compound	symmetry	case	theory	remark	electron affinity [eV]
orthorhombic GaInN2 (010) surface	Pmc21	5.9 Å thin film	DFT-PBE	-	4.28
AlAs	-	(110) film, about 14 Å thick, with N for the outermost As	DFT-r2SCAN	-	4.43
PbBrI	R3m	sheet, 1 layer	rev-vdW-DF2	doubtful	4.27
orthorhombic AlYO3 (100) surface	Pnma	5.3 Å thin film	DFT (LDA)	-	2.68
Al2NP	P3m1	(11-20) surface, 3.5 Å film	DFT-PBEsol	-	3.16
Nb2AsP	Pc	(010) surface, 14.3 Å film	DFT-PBEsol	-	4.07
Sr2ZrTiO6	I4/m	(100) surface, 11.1 Å film	r2SCAN+D3(BJ)-ATM	-	2.94
diamond cubic Si (111) surface	Fd-3m	H-terminated 12.6 Å slab	DFT-PBE	-	3.76